Computed values

compound & case & functional & remark & ΔG_r (byproduct removed to the gas phase, T = 25 °C, p_i = 1 bar for every gas) [eV] & ΔG_r (byproduct removed to the gas phase, T = 400 °C, p_i = 1 bar for every gas) [eV] & ΔG_r (byproduct removed to the gas phase, T = 900 °C, p_i = 1 bar for every gas) [eV] \\
\hline
hydrogenated amorphous silicon carbonitride (a-SiCN:H, 39 at.% H, Si36N22C28H54 cell) & reaction Si-H + H2 → Si-H + H2 of one molecule with one Si-H bond, cleavage of one 1.46 Å bond chosen for a low-lying product, between an attacked Si bonded to 1 H and 3 N and a leaving H bonded to 1 Si & r2SCAN+rVV10 & this method missed its lab check on reaction energies; the glass is a bond-switching model; an exchange, so it measures only a rearrangement of the glass & -0.41 & -0.41 & -0.42 \\